Crystal & Space group & Case & Method & Remark & Result \\
\hline
2H-aluminum nitride & - & Cr dopant on an Al site (CrAl), charge -1, spin 2, about C3v symmetry, nucleus: N with 4 Al at 1.87 to 1.90 Å, 4.8 Å from the atom with the most spin, mean of 6 alike & r²SCAN on HSE06 geometries & in a test radical the isotropic part was over 25% off the all-electron value & a_iso(¹⁴N) 0.53 MHz; axial part b of the ¹⁴N hyperfine interaction (A∥ = a_iso + 2b) 0.09 MHz \\
wurtzite gallium(III) nitride & - & Cd–In complex (CdGa–InGa), charge 0, spin 1/2, about Cs symmetry, nucleus: N with 3 Ga at 1.94 to 1.95 Å and 1 Cd at 2.25 Å, with the most spin & DD-PBE0 on HSE06 geometries & - & a_iso(¹⁴N) 16.8 MHz; axial part b of the ¹⁴N hyperfine interaction (A∥ = a_iso + 2b) 23.2 MHz; e²Qq/h (¹⁴N) 2.96 MHz; local spin population from Voronoi analysis 0.472 electrons \\
h-boron nitride & #194 & C–Mg complex (CB–MgB), at the measured lattice, charge +1, spin 1/2, about C1 symmetry, nucleus: N with 3 B at 1.44 to 1.45 Å, 2.41 Å from the atom with the most spin & DD-PBE0 on HSE06 geometries & - & a_iso(¹⁴N) 6.97 MHz; axial part b of the ¹⁴N hyperfine interaction (A∥ = a_iso + 2b) 2.22 MHz; e²Qq/h (¹⁴N) 0.20 MHz; local spin population from Voronoi analysis 0.035 electrons \\